{"compound": "C8H9NO", "space_group": "P-1", "method": "rVV10", "formation energy [eV per atom]": -0.24}
{"compound": "BaTeSe2", "space_group": "P4mm", "method": "PET-OMat-S (machine-learned potential)", "bulk modulus [GPa]": 37}
{"compound": "BaCuSeF", "space_group": "P4/nmm", "method": "WC", "mean electron effective mass [electron masses]": 0.43}
{"compound": "LaHfPO6", "space_group": "P312, #149", "system": "lattice fixed to that of LaHfSbO6", "method": "HSE12s", "remark": "doubtful", "hole mass (harmonic mean over directions) [m_e]": 3.684}